First-principles data

[r²SCAN+rVV10 on rescaled r²SCAN geometries] Nb₂N (P3̄1m), bound F–vacancy pair, with the vacancy on the Nb site,, F next to 3 Nb and 3 N (remark: not checked against measurements): binding energy of interstitial F to the vacancy (positive if they attract, without zero-point energy) = 2.40 eV, binding energy of interstitial F to the vacancy (positive if they attract, with zero-point energy from r2SCAN) = 2.42 eV